First-principles data

At the DD-RSH-CAM level, Cr on Al's site in GaAlSb2 (P-4m2) (an ordered alloy) shows a r_min(Cr–Sb), charge state q = 0 of 2.68 Å, an off-center distance of the Cr dopant, charge state 0 of 0.08 Å, a r_min(Cr–Sb), charge state q = -1 of 2.70 Å and an off-center distance of the Cr dopant, charge state -1 of 0.04 Å.